ordered MgPt2Al0.5Ga1.5 (Fmm2, no. 42) / PET-MAD-S 1.6 (machine-learned potential) / S-wave velocity of the polycrystalline material 1.813 km s⁻¹ / Debye characteristic temperature from elastic data 237.4 K
CrNi4 (110) surface (I4/m, no. 87), 11.7 Å film / DFT-r2SCAN / work function φ 4.51 eV
Pd3Tl2SeS (R3m, no. 160) / DFT (LDA) (remark: doubtful: it includes the strain energy of another functional's geometry) / formation energy per atom -0.36 eV atom⁻¹
KGdTe2 (10-10) surface (R-3m, no. 166), 7.7 Å film / DFT-HSE06 / VBM depth below vacuum 4.82 eV